Computed values

- Ba3Ti2SnO9 (P4/mmm): optB88-vdW conduction-band effective mass 0.66 mₑ
- FeCoF$_2$Cl$_2$ (Cmmm, orthorhombic): MACE-MPA-0 (machine-learned potential) bulk elastic modulus 65 GPa
- rock-salt ScSe (Fm-3m), +0.8% uniaxial strain along [111]: WC (remark: without LO-TO splitting) highest optical phonon frequency at Γ 239 1/cm
- ordered Hf$_{0.25}$Ti$_{0.75}$O$_2$ (P2, monoclinic): PBE (remark: without LO-TO splitting) highest optical phonon frequency at Γ 783 1/cm
- AlB3N2P2 (Cm): r²SCAN+D3(BJ) DOS within ~0.2 eV of E$_F$ 0.161 states/eV per atom
- ordered Mg$_{0.5}$Cd$_{0.5}$S$_{0.5}$Te$_{0.5}$ (R3m, rhombohedral): GLLB-SC calculated direct band gap 2.022 eV
- NbTi$_3$O$_8$ (Pmm2, orthorhombic), -2.4% isotropic strain within the (010) plane: PBE (remark: doubtful) DOS within ~0.4 eV of E$_F$ 0.334 states/eV per atom
- Hf2Zr2SnS10 (P-3m1), +0.75% biaxial strain in the (0001) plane: PET-OMAD-S+D3(BJ) (machine-learned potential) average volume per atom 20.7 Å3/atom
- CdNiO$_2$ (R$\bar{3}$m, rhombohedral), -1.2% isotropic strain within the (0001) plane: PBE calculated band-gap energy 0.00 eV
- PbZnTe2 (I4/mcm), at 1 GPa: SevenNet-0 (machine-learned potential) average volume per atom 28.8 Å3/atom
- Pb$_2$HfSnO$_6$ (Pmm2, orthorhombic), +1.6% strain along the [100] axis, no transverse cell relaxation: PBEsol (remark: doubtful) conduction-band effective mass 0.34 mₑ
- CaPTe3 (R-3): PBE+D3(BJ) density 4.773 g/cm^3, ⟨d$_{NN}$⟩ 2.562 Å, a 7.248 Å, lattice constant c 20.83 Å, ⟨d$_{NN}$⟩ (P site, 3-fold coordination) 2.397 Å
- MoPtNiAl$_3$ (Amm2, orthorhombic): PBEsol average volume per atom 13.7 Å3/atom
- In$_5$AlP$_6$ (Pm, monoclinic), -2% isotropic strain within the (001) plane: PBE average volume per atom 24.7 Å3/atom
- HfSTe, sheet, +0.5% biaxial strain in its plane: PBE (remark: without LO-TO splitting) highest optical phonon frequency at Γ 280 1/cm
- rutile-type RuO$_2$, uniaxially strained by -1% along [001]: GFN1-xTB (tight binding) strain energy E$_s$ 1.033 meV atom⁻¹, uniaxial normal stress (compression negative) -2.631 GPa